Computed values

monoclinic tin lead oxide (Sn2PbO6) (space group Cm) by N12 → heat of formation -1.36 eV/atom
orthorhombic AlRhNiZn intermetallic (space group Imm2) by MACE-MPA-0 (machine-learned potential) → V/N 13.0 Å³ per atom
cubic INaO6Ra2 (space group Fm-3m) by DFT-r2SCAN (remark: without LO-TO splitting) → highest-frequency Γ mode without LO–TO splitting 696 1/cm
trigonal hafnium tungsten titanium nitride (HfWTiN3) (space group P-3m1) by PBEsol+DMFT → largest paramagnetic-state d-shell local moment at long times 0.107 μB, largest instantaneous d-shell moment m_inst 1.427 μB, QP mass enhancement 1.085
cubic niobium germanide (Nb7Ge) (space group Pm-3) by DFT-r2SCAN (remark: without LO-TO splitting) → highest-frequency Γ mode without LO–TO splitting 259 1/cm
tetragonal K4SSe (space group P4/mmm) by DFT-PBEsol (remark: without LO-TO splitting) → highest-frequency Γ mode without LO–TO splitting 170 1/cm
orthorhombic SrPd2In5 intermetallic (space group Immm) by DFT-PBEsol → heat of formation -0.49 eV/atom
rhombohedral mercury zinc telluride (HgZnTe2) (space group R3m) by DFT-PBEsol → V/N 31.2 Å³ per atom
K3AgBr2 (space group I4/mmm) by DFT-HSE06 → V/N 39.5 Å³ per atom
tetragonal Bi2CaMg5N2 (space group I4/mmm) by DFT-r2SCAN → bulk modulus B_0 77 GPa
hexagonal B2Nb4SeSn (space group P-6m2) by DFT-r2SCAN → theoretical density 7.739 g/cm³, average nearest-neighbor distance 2.408 Å, unit-cell parameter a 3.373 Å, lattice parameter c 12.87 Å, Se-site bond length averaged over the 6 nearest neighbours 2.687 Å
cubic SrCaAuBi intermetallic (space group F-43m) by DFT-r2SCAN → bulk modulus B_0 42 GPa
W2RuNi (space group P4/mmm) by BEEF-vdW (remark: without LO-TO splitting) → highest-frequency Γ mode without LO–TO splitting 234 1/cm
orthorhombic CdHgS3SeZn2 (space group Amm2) by DFT-r2SCAN → min. optical phonon freq. at Γ (imag. as negative) 27.64 1/cm
half-Heusler GeIrTa, under biaxial strain of +1% in the (110) plane by DFT-PBEsol (remark: without LO-TO splitting) → highest-frequency Γ mode without LO–TO splitting 208 1/cm
Mg3HfTi2Ir3Ga3 (space group Imm2) by rev-vdW-DF2 (remark: doubtful: it includes the strain energy of another functional's geometry) → mixing enthalpy with respect to F-43m MgTiIrGa and F-43m MgHfIrGa -2.952 meV atom⁻¹